First-principles data

## Sn₃Ge₃Si₁₀ [#8], indium substituting for germanium (site 1 of 3), on 1 of 6 sublattice sites
vdW-DF2 results
remark: doubtful: it includes the strain energy of another functional's geometry
substitution energy: 0.69 eV

## PdNi₇Ge₄ [#6], iron substituting for nickel (site 2 of 7), on 1 of 14 sublattice sites
SOGGA results
density of states within about 0.4 eV of the Fermi level: 0.510 states/eV per atom

## ScZr₂Al₃ [#74]
r²SCAN results
formation energy: -0.48 eV per atom

## TaNb₂MoS₈ [#8]
r2SCAN+D3(BJ) results
density of states within about 0.4 eV of the Fermi level: 0.536 states/eV per atom

## Sc2PdAu [P4/mmm], neutral Pd vacancy, 32-atom cell, from the pure elements
HSE06 results
remark: doubtful: it includes the strain energy of another functional's geometry
formation energy: 2.50 eV

## CuInSeS [Cc]
PBEsol results
shear modulus (Hill average): 24.69 GPa
Young's modulus (Hill average): 66.20 GPa
highest zone-centre vibration of the computed cell: 306.7 cm⁻¹
energy of mixing from CuInSe2 and CuInS2 in the I-42d structure: 1.430 meV/atom
Poisson's ratio (Hill average): 0.341
longitudinal speed of sound in a polycrystal: 4.358 km/s

## CdZnHg₂Se₃Te [#8]
HSE06 results
volume: 29.1 Å³ per atom

## Sn₃GeSSe₇ [#8], sheet, 1 layer thick
r2SCAN+D3(BJ) results
hole mass (harmonic mean over directions): 0.362 m_e